We ran r²SCAN on clinosafflorite (cobalt diarsenide) (remark: may be too low, without LO-TO splitting) and found that its maximum phonon frequency is 329 cm⁻¹.
When LiCaMgSiN₃ [#12] is calculated with r²SCAN, the maximum phonon frequency is 990 cm⁻¹ and the maximum ωLO(Γ) is 983 cm⁻¹.
We ran r²SCAN on Ruddlesden–Popper Sr₃Ti₂O₇ [#139] and found that its maximum phonon frequency is 824 cm⁻¹, its maximum ωLO(Γ) is 743 cm⁻¹, its first moment of the normalized phonon density of states is 308 cm⁻¹, its ΘD from the first moment of the phonon DOS is 591 K, its widest gap in the phonon density of states is 33 cm⁻¹ and its E_ZPE is 57.3 meV atom⁻¹.
When CoPt₈ [#139] is calculated with r²SCAN, the maximum phonon frequency is 200 cm⁻¹, the first moment of the normalized phonon density of states is 128 cm⁻¹, the ΘD from the first moment of the phonon DOS is 245 K, the widest gap in the phonon density of states is 0 cm⁻¹, the E_ZPE is 23.8 meV atom⁻¹ and the specific heat capacity at constant volume cV (T = 298 K) is 0.134 J/g·K.
When Sr₂GaGeN [#11] is calculated with r²SCAN (remark: may be too low, without LO-TO splitting), the maximum phonon frequency is 651 cm⁻¹.
We ran r²SCAN on MgGaCrS₄ [#74] and found that its maximum phonon frequency is 423 cm⁻¹, its maximum ωLO(Γ) is 406 cm⁻¹, its first moment of the normalized phonon density of states is 241 cm⁻¹, its ΘD from the first moment of the phonon DOS is 462 K, its widest gap in the phonon density of states is 8 cm⁻¹ and its E_ZPE is 44.7 meV atom⁻¹.
When TlCrP₂O₇ [#14] is calculated with r2SCAN+U, the maximum phonon frequency is 1274 cm⁻¹, the maximum ωLO(Γ) is 1274 cm⁻¹, the first moment of the normalized phonon density of states is 482 cm⁻¹, the ΘD from the first moment of the phonon DOS is 925 K, the widest gap in the phonon density of states is 134 cm⁻¹ and the E_ZPE is 89.7 meV atom⁻¹.
When AgScO₂ [#194] is calculated with r²SCAN, the maximum phonon frequency is 689 cm⁻¹, the maximum ωLO(Γ) is 689 cm⁻¹, the first moment of the normalized phonon density of states is 313 cm⁻¹, the ΘD from the first moment of the phonon DOS is 601 K, the widest gap in the phonon density of states is 0 cm⁻¹ and the E_ZPE is 58.2 meV atom⁻¹.